First-principles data

Within LAK on r2SCAN geometries, an In atom (neighbours O at 1.98, 2.06, 2.11 and 2.20 Å; nearest metal Ga at 3.34 Å; 4.55 Å from the defect) at an O vacancy (charge +1; the missing O was bonded to 2 Ga and 2 Zn; nearest metals Ga at 1.7 Å, Ga at 1.9 Å, Zn at 2.5 Å, Zn at 3.3 Å and Zn at 3.7 Å) in amorphous InGaZnO4 with a low mass density of 5.24 g cm⁻³ (remark: not checked against measurements; a learned potential made the glass; the isotropic part lacks core polarization; this form is never the stable one in HSE06) is found to have an isotropic hyperfine constant A_iso of ¹¹⁵In of 63.4 MHz, a principal value of A(¹¹⁵In) with the smallest magnitude of 60.5 MHz, a principal value of A(¹¹⁵In) with the second-largest magnitude of 61.4 MHz and a strongest principal hyperfine coupling to the indium-115 nucleus of 68.4 MHz.